Within TASK, the (10-10) surface of BaLa2Co [P-3m1] (10.5 Å film) is found to have a density of states within about 0.2 eV of the Fermi level of 0.975 states/eV per atom.
ScVFe2 [P4/mmm] was studied in DFT (LDA), where its density of states within about 0.2 eV of the Fermi level equals 0.647 states/eV per atom.
Within DFT-HSE06, tetragonal LaPd6Te2(100) [#107] (8.2-Å-thick slab) is found to have a density of states within about 0.2 eV of the Fermi level of 0.432 states/eV per atom.
Within HISS+SOC, a (101)-oriented film of SrNi2Ga2 (≈12-Å-thick layer with the outermost Ga substituted by Si, indices in the ordered crystal's lattice basis) is found to have a density of states within about 0.2 eV of the Fermi level of 0.282 states/eV per atom.
Within DFT-HSE06, a (100)-oriented film of Au2Cu8Ge (≈13-Å-thick layer with the outermost Au substituted by Ag, indices in the ordered crystal's lattice basis) is found to have a density of states within about 0.2 eV of the Fermi level of 0.257 states/eV per atom.
Within DFT-r2SCAN, tetragonal Ti2MoCu(110) [#123] (6.7-Å-thick slab) is found to have a density of states within about 0.2 eV of the Fermi level of 0.897 states/eV per atom.
The (100) surface of Zr3N2 [Immm] (9.8 Å film) was studied in DFT-r2SCAN, where its density of states within about 0.2 eV of the Fermi level equals 0.610 states/eV per atom.
rhombohedral Ru2RhCoAl4(11-20) [#160] (4.2-Å-thick slab) was studied in r2SCAN+SOC, where its density of states within about 0.2 eV of the Fermi level equals 0.660 states/eV per atom, its largest spin moment on one atom equals 1.732 μB and its largest orbital moment on one atom, in size equals 0.067 μB.
hexagonal Mg3La3PdAu2(10-10) [#189] (20.1-Å-thick slab) was studied in DFT-PBEsol, where its density of states within about 0.2 eV of the Fermi level equals 0.880 states/eV per atom.
Within DFT-HSE06, tetragonal LaPt2SnP(110) [#129] (8.9-Å-thick slab) is found to have a density of states within about 0.2 eV of the Fermi level of 0.495 states/eV per atom.
Within DFT-PBEsol, the (110) surface of SmTl [Pm-3m] (11.0 Å film) is found to have a density of states within about 0.2 eV of the Fermi level of 5.431 states/eV per atom, a spin polarisation near the Fermi level of 87.50 % and a largest spin moment on one atom of 5.829 μB.
tetragonal ScRhAu2(100) [#119] (8.1-Å-thick slab) was studied in DFT-HSE06, where its density of states within about 0.2 eV of the Fermi level equals 0.252 states/eV per atom.
orthorhombic Mg2Y3Au3Zn(010) [#38] (13.0-Å-thick slab) was studied in optB88-vdW, where its density of states within about 0.2 eV of the Fermi level equals 0.851 states/eV per atom.
The (010) surface of TiTaNi2Si2 [Amm2] (3.9 Å film) was studied in DFT-r2SCAN, where its density of states within about 0.2 eV of the Fermi level equals 0.993 states/eV per atom.
Within TM, the (11-20) surface of U2AsN2 [P-3m1] (7.6 Å film) is found to have a density of states within about 0.2 eV of the Fermi level of 1.077 states/eV per atom, a spin polarisation near the Fermi level of 85.92 % and a largest spin moment on one atom of 1.602 μB.
Within r2SCAN+SOC, the (111) surface of MgPt3 [Pm-3m] (9.0 Å film) (remark: doubtful) is found to have a density of states within about 0.2 eV of the Fermi level of 0.829 states/eV per atom.
Within DFT (LDA), a (001)-oriented film of TaRh (~11 Å slab cut parallel to {0001} of the hexagonal parent structure, with Ir occupying the outermost Rh sites) (remark: doubtful: the cells may differ in a second way, such as a distortion that only some of them made, so their differences needn't come from the stated change) is found to have a density of states within about 0.2 eV of the Fermi level of 0.687 states/eV per atom.
Within DFT-r2SCAN, hexagonal TaAl [#194] is found to have a density of states within about 0.2 eV of the Fermi level of 0.427 states/eV per atom and a mean Fermi velocity of 6.305 10⁵ m/s.
Within DFT (LDA), the (111) surface of Mg3Ga [Pm-3m] (12.5 Å film) (remark: doubtful) is found to have a density of states within about 0.2 eV of the Fermi level of 0.407 states/eV per atom.
NaCl-type tin monoarsenide(110) (12.1-Å-thick slab) was studied in r2SCAN+rVV10 (remark: doubtful), where its density of states within about 0.2 eV of the Fermi level equals 0.387 states/eV per atom.
The (001) surface of V3Cr2 [I4/mmm] (21.8 Å film) was studied in optB86b-vdW, where its density of states within about 0.2 eV of the Fermi level equals 1.092 states/eV per atom.
Within DFT-HSE06, cubic TiPtCuAl(110) [#216] (4.3-Å-thick slab) is found to have a density of states within about 0.2 eV of the Fermi level of 0.527 states/eV per atom.
Within TASK, hexagonal Pt5Al(10-10) [#189] (4.1-Å-thick slab) is found to have a density of states within about 0.2 eV of the Fermi level of 1.387 states/eV per atom.
tetragonal Ga2SbS4(100) [#87] (14.4-Å-thick slab) was studied in rMS-RPBEl, where its density of states within about 0.2 eV of the Fermi level equals 0.670 states/eV per atom.
Within DFT-PBEsol, YCo2AlC [Cmcm] is found to have a density of states within about 0.2 eV of the Fermi level of 0.562 states/eV per atom, a shear modulus (Hill average) of 73.80 GPa, a Young's modulus (Hill average) of 190.4 GPa, a Poisson's ratio (Hill average) of 0.290, a longitudinal speed of sound in a polycrystal of 6.395 km/s and a transverse speed of sound in a polycrystal of 3.477 km/s.
The (100) surface of TiNb7 [I4/mmm] (6.9 Å film) was studied in DFT-r2SCAN, where its density of states within about 0.2 eV of the Fermi level equals 1.349 states/eV per atom.
tetragonal Ti4Pd(001) [#139] (8.5-Å-thick slab) was studied in MS-PBEl, where its density of states within about 0.2 eV of the Fermi level equals 1.052 states/eV per atom.
Within DFT-HSE06, trigonal ZrNbCGe(11-20) [#164] (8.1-Å-thick slab) is found to have a density of states within about 0.2 eV of the Fermi level of 0.389 states/eV per atom.
Within DFT-r2SCAN, trigonal ScAu2Zn2Ga [#164] is found to have a density of states within about 0.2 eV of the Fermi level of 0.346 states/eV per atom.
Within BEEF-vdW, trigonal CoPt2Ni2Si4(11-20) [#156] (3.9-Å-thick slab) is found to have a density of states within about 0.2 eV of the Fermi level of 0.779 states/eV per atom.
The (100) surface of NiTe [I4/m] (13.6 Å film) was studied in optB88-vdW, where its density of states within about 0.2 eV of the Fermi level equals 0.561 states/eV per atom.
A (001)-oriented film of Li2CuSn2 (~10 Å thick, outermost Li replaced by Ag) was studied in DFT-r2SCAN (remark: doubtful), where its density of states within about 0.2 eV of the Fermi level equals 0.386 states/eV per atom.